{"compound": "(0 0 1)-oriented Sr3SeTe2 surface", "space_group": "Immm, orthorhombic", "system": "6.9 Å thick film", "method": "optB88-vdW", "remark": "doubtful: it includes the strain energy of another functional's geometry", "surface energy [J/m²]": 0.80}
{"compound": "(0 1 0)-oriented MgHg4SeTe4 surface", "space_group": "Imm2, orthorhombic", "system": "9.1 Å thick film", "method": "r²SCAN", "surface energy [J/m²]": 0.20}